Simulation summary

[r2SCAN] Cu4As6N12O (space group I-43m, No. 217), under 3 GPa: largest spin moment on one atom = 0.549 μB
[SevenNet-l3i5 (machine-learned potential)] V2FeC2 (space group Cmc21, No. 36): bulk modulus = 234 GPa
[HSE06] ZrFeCoGa (space group F-43m, No. 216) (remark: doubtful: it includes the strain energy of another functional's geometry): energy of formation = -0.12 eV per atom
[LAK] Mn2NiSn (space group P4/mmm, No. 123): density of states within about 0.2 eV of the Fermi level = 0.412 states/eV per atom, mean Fermi velocity = 6.465 10⁵ m/s, spin polarisation near the Fermi level = -14.61 %, largest spin moment on one atom = 3.867 μB
[PET-OMat-S (machine-learned potential)] Pt7Co4 (space group P-1, No. 2): shear modulus (Hill average) = 79.36 GPa, Young's modulus (Hill average) = 210.2 GPa, Poisson's ratio (Hill average) = 0.325, longitudinal speed of sound in a polycrystal = 4.227 km/s, transverse speed of sound in a polycrystal = 2.154 km/s, elastic Debye temperature = 297.2 K
[DSH] InGa5Al2As8 (space group C2, No. 5), under 4.5 GPa: calculated smallest direct gap = 1.969 eV
[MACE-MPA-0 (machine-learned potential)] Ta2Co2GeSi (space group Pmc21, No. 26): lowest optical phonon at the zone centre (negative if imaginary) = 97.57 cm⁻¹
[MS-PBEl] Cu3BrI2 (space group Imm2, No. 44): calculated smallest direct gap = 1.176 eV
[PBEsol] VMn3Se6 (space group R-3): density of states within about 0.2 eV of the Fermi level = 0.684 states/eV per atom, spin polarisation near the Fermi level = -5.16 %, largest spin moment on one atom = 2.747 μB
[PBEsol] CdSnGePAs (space group P1, No. 1): energy of formation = -0.02 eV per atom
[r2SCAN] Ni2AgIn4 (space group R-3m, No. 166): density of states within about 0.2 eV of the Fermi level = 0.450 states/eV per atom, shear modulus (Hill average) = 27.54 GPa, Young's modulus (Hill average) = 74.21 GPa, elastic constant C11 = 110.3 GPa, elastic constant C12 = 64.90 GPa, elastic constant C13 = 64.54 GPa
[r2SCAN] Cd4HgZnTe6 (space group P3m1, No. 156): calculated smallest direct gap = 0.750 eV
[r2SCAN] Hf5CrMn6 (space group Immm) (remark: doubtful): density of states within about 0.4 eV of the Fermi level = 0.789 states/eV per atom, spin polarisation near the Fermi level = -26.48 %, largest spin moment on one atom = 3.597 μB
[PBEsol] Ti4NiAg (space group P4/mmm, No. 123), ε_biax = -2% in the (110) plane: volume = 15.1 Å³ per atom
[PBEsol] Cd4S2SeTe (space group P3m1, No. 156), -3% uniaxial strain parallel to [0001]: volume = 27.3 Å³ per atom
[MACE-MPA-0 (machine-learned potential)] Mg5AgIn (space group P4/mmm, No. 123): shear modulus (Hill average) = 18.14 GPa, Young's modulus (Hill average) = 46.90 GPa, elastic constant C11 = 65.52 GPa, elastic constant C12 = 16.49 GPa, elastic constant C13 = 31.51 GPa, elastic constant C33 = 49.73 GPa